r2SCAN predicts that O6Pd2Rb3 (R-3, rhombohedral) has a magnetic moment per atom of 0.09 μB/atom.
r²SCAN+U gives SrMo2(PO4)3 (P-1) a magnetic moment per atom of 0.00 μB/atom.
r²SCAN+rVV10 gives Ce2I2S (R-3m, rhombohedral) a magnetic moment per atom of 0.00 μB/atom.
r²SCAN+rVV10 predicts that AlCs2FeSe4 (C2, monoclinic) has a magnetic moment per atom of 0.00 μB/atom.
r2SCAN gives K2CeNpN4 (P2/m) a magnetic moment per atom of 0.00 μB/atom.
r2SCAN gives Ce3N6PaTh2 (C2/m, monoclinic) a magnetic moment per atom of 0.00 μB/atom.
r2SCAN predicts that F6Fr2Tc (P-3m1, trigonal) has a magnetic moment per atom of 0.00 μB/atom.
r2SCAN gives Sc5CoPd2 (Pbam) a magnetic moment per atom of 0.00 μB/atom.
r²SCAN+U gives Li4AlCrO6 (C2) a magnetic moment per atom of 0.08 μB/atom.
r²SCAN+rVV10 predicts that RhTe5Y6 (C2/m, monoclinic) has a magnetic moment per atom of 0.08 μB/atom.
r²SCAN+rVV10 gives AgF12Os2 (P-1, triclinic) a magnetic moment per atom of 0.33 μB/atom.
r2SCAN gives AmBCaO4 (Pnma, orthorhombic) a magnetic moment per atom of 0.86 μB/atom.